Computed values

- orthorhombic RuSe₂ (Pnnm): r²SCAN shifted to the HSE06 gap refractive index n along [100] at λ = 589 nm 5.75, n (E ∥ b, λ = 589 nm) 5.04, refractive index for 589 nm light polarised parallel to the c-axis 4.76
- Tl2Pb3Br8 (C2/m): r²SCAN+rVV10 shifted to the HSE06 gap n (E ∥ b, λ = 589 nm) 2.18, refractive index at 589 nm at 29° to the c axis 2.19, refractive index at 589 nm in a direction 47° from the a axis 2.24
- orthorhombic CoH₆Na₃ (Pnma): r²SCAN shifted to the HSE06 gap refractive index n along [100] at λ = 589 nm 1.75, n (E ∥ b, λ = 589 nm) 1.74, refractive index for 589 nm light polarised parallel to the c-axis 1.73
- Cs3TlMo2O8 (P-3m1): r²SCAN shifted to the HSE06 gap refractive index perpendicular to the c axis at 589 nm 1.90, refractive index for 589 nm light polarised parallel to the c-axis 1.91
- rhombohedral I₁₂RhTb₇ (R3̄): r²SCAN+rVV10 shifted to the HSE06 gap refractive index perpendicular to the c axis at 589 nm 2.27, refractive index for 589 nm light polarised parallel to the c-axis 2.58
- monoclinic Cs₂P₂Se₆Sn (P2₁/c): r²SCAN+rVV10 shifted to the HSE06 gap n (E ∥ b, λ = 589 nm) 2.49, refractive index at 589 nm at 35° to the c axis 2.49, refractive index at 589 nm in a direction 39° from the a axis 2.78
- trigonal ordered Sr₀.₅Ca₀.₅AgP (P3̄m1): r²SCAN shifted to the HSE06 gap refractive index perpendicular to the c axis at 589 nm 4.02, refractive index for 589 nm light polarised parallel to the c-axis 3.64
- rhombohedral Mn₂Cm₃Sb₃O₁₄ (R3̄m): r²SCAN+U shifted to the HSE06 gap refractive index perpendicular to the c axis at 589 nm 2.08, refractive index for 589 nm light polarised parallel to the c-axis 2.09
- orthorhombic FOV (Pnma): r²SCAN+U shifted to the HSE06 gap refractive index n along [100] at λ = 589 nm 1.96, n (E ∥ b, λ = 589 nm) 2.06, refractive index for 589 nm light polarised parallel to the c-axis 2.15
- tetragonal O₁₂ScSr₄V₃ (I4/mmm): r²SCAN+U shifted to the HSE06 gap refractive index perpendicular to the c axis at 589 nm 3.33, refractive index for 589 nm light polarised parallel to the c-axis 2.76
- trigonal NaCmF₄ (P3): r²SCAN shifted to the HSE06 gap refractive index perpendicular to the c axis at 589 nm 1.55, refractive index for 589 nm light polarised parallel to the c-axis 1.56
- monoclinic Mo₂O₈W (C2/m): r²SCAN+U+rVV10 shifted to the HSE06 gap n (E ∥ b, λ = 589 nm) 0.68, refractive index n along [100] at λ = 589 nm 1.32, n(589 nm, E ⊥ ab) 1.97